DFT results

Calculations on Cd3MgSe4 (Pmm2) with PBEsol yield a theoretical band gap of 0.92 eV. Calculations on A15 PtV3 (+2.4% biaxial strain in the (001) plane) with r2SCAN yield a density of states within about 0.2 eV of the Fermi level of 1.389 states/eV per atom and a mean in-plane stress, positive in tension of 10.42 GPa.